Simulation summary

unfunctionalized (10-10) face of ZnO in the wurtzite structure, surface O atom (bonded to 4 Zn; 0.1 Å below the adsorbate-free surface's top heavy atom) beside the adsorbed product of the step WF6 → WF5* + F*, 0.75 nm⁻² coverage by r²SCAN+rVV10 (remark: the product may have lower forms) → shortest bond length O-Zn 1.90 Å, longest bond length O-Zn 2.12 Å